First-principles data

At the PBEsol at r²SCAN's lattice level, a hydrogen–zirconium defect pair (H<sub>i</sub>–Zr<sub>Hf</sub>) in o-HfO<sub>2</sub> (Pca2<sub>1</sub>) (charge state -1, C1 symmetry) shows a bond length H-Hf (the shortest at the defect) of 1.972 Å.